DFT-r2SCAN run on non-crystalline InGaZnO4, Ga atom (bonded to 5 O; 3.71 Å from the defect) at interstitial H (charge +1; as a hydroxyl; nearest metals Ga at 2.5 Å, Zn at 2.6 Å, Zn at 2.7 Å, In at 2.7 Å and Zn at 3.1 Å) (remark: not checked against measurements; a learned potential made the glass; without the cell's charged background, about 0.2 eV higher per unit of positive charge; with the core hole its sign may differ) finished: Ga 1s XPS binding energy shift (initial-state approximation) referenced to the mean of all Ga sites in the defect-free film = 0.11 eV, ΔEB(Ga 1s, initial state) with respect to the same site in the defect-free cell = 0.04 eV
DFT-r2SCAN run on amorphous In-Ga-Zn oxide (In:Ga:Zn = 1:3:2), Ga atom (bonded to 4 O; 3.37 Å from the defect) at an O vacancy (charge +2; the missing O was bonded to 1 In, 1 Ga and 2 Zn; nearest metals In at 2.4 Å, Zn at 2.5 Å, Zn at 2.8 Å, Ga at 3.0 Å and Ga at 3.3 Å) (remark: not checked against measurements; a learned potential made the glass; without the cell's charged background, about 0.2 eV higher per unit of positive charge; with the core hole its sign may differ) finished: Ga 1s XPS binding energy shift (initial-state approximation) referenced to the mean of all Ga sites in the defect-free film = 0.18 eV, ΔEB(Ga 1s, initial state) with respect to the same site in the defect-free cell = -0.01 eV
DFT-r2SCAN run on amorphous Ga2O3, Ga atom (bonded to 4 O; 3.74 Å from the defect) at interstitial H (charge +1; as a hydroxyl; nearest metals Ga at 2.4 Å, Ga at 2.5 Å, Ga at 2.7 Å, Ga at 3.1 Å and Ga at 3.3 Å) (remark: not checked against measurements; a learned potential made the glass; includes a lasting rearrangement of the glass; without the cell's charged background, about 0.2 eV higher per unit of positive charge; with the core hole its sign may differ) finished: Ga 1s XPS binding energy shift (initial-state approximation) referenced to the mean of all Ga sites in the defect-free film = -0.06 eV, ΔEB(Ga 1s, initial state) with respect to the same site in the defect-free cell = 0.04 eV
DFT-r2SCAN run on amorphous phase of In-Ga-Zn-O with 3:1:2 cation stoichiometry, Ga atom (bonded to 4 O; 3.82 Å from the defect) at an O vacancy (charge 0; the missing O was bonded to 1 In and 3 Zn; nearest metals In at 1.7 Å, Zn at 2.0 Å, Zn at 2.3 Å, Zn at 2.5 Å and Zn at 3.4 Å) (remark: not checked against measurements; a learned potential made the glass; it may ionize in a larger cell; with the core hole its sign may differ) finished: Ga 1s XPS binding energy shift (initial-state approximation) referenced to the mean of all Ga sites in the defect-free film = 0.17 eV, ΔEB(Ga 1s, initial state) with respect to the same site in the defect-free cell = 0.21 eV
DFT-r2SCAN run on a-InGaO (In:Ga = 1:1), Ga atom (bonded to 5 O; to 4 O without the defect; 3.21 Å from the defect) at interstitial H (charge -1; as H on metal; nearest metals Ga at 1.5 Å, In at 1.9 Å, In at 3.1 Å, Ga at 3.2 Å and Ga at 3.2 Å) (remark: not checked against measurements; a learned potential made the glass; usually not the lowest form at this charge; without the cell's charged background, about 0.2 eV higher per unit of positive charge; with the core hole its sign may differ) finished: Ga 1s XPS binding energy shift (initial-state approximation) referenced to the mean of all Ga sites in the defect-free film = -0.07 eV, ΔEB(Ga 1s, initial state) with respect to the same site in the defect-free cell = -0.14 eV
DFT-r2SCAN run on amorphous phase of In-Ga-Zn-O with 2:2:1 cation stoichiometry, Ga atom (bonded to 5 O; 2.97 Å from the defect) at interstitial H (charge -1; as H on metal; nearest metals In at 2.0 Å, Ga at 2.1 Å, In at 2.2 Å, Ga at 2.6 Å and Ga at 3.0 Å) (remark: not checked against measurements; a learned potential made the glass; usually not the lowest form at this charge; without the cell's charged background, about 0.2 eV higher per unit of positive charge; with the core hole its sign may differ) finished: Ga 1s XPS binding energy shift (initial-state approximation) referenced to the mean of all Ga sites in the defect-free film = 0.19 eV, ΔEB(Ga 1s, initial state) with respect to the same site in the defect-free cell = -0.07 eV
DFT-r2SCAN run on amorphous In-Ga-Zn oxide (In:Ga:Zn = 3:2:1), Ga atom (bonded to 5 O; to 6 O without the defect; 2.37 Å from the defect) at an O vacancy (charge 0; the missing O was bonded to 2 In and 2 Ga; nearest metals In at 1.9 Å, Ga at 2.2 Å, In at 2.3 Å, Ga at 2.4 Å and In at 2.9 Å) (remark: not checked against measurements; a learned potential made the glass; with the core hole its sign may differ) finished: Ga 1s XPS binding energy shift (initial-state approximation) referenced to the mean of all Ga sites in the defect-free film = -0.25 eV, ΔEB(Ga 1s, initial state) with respect to the same site in the defect-free cell = 0.22 eV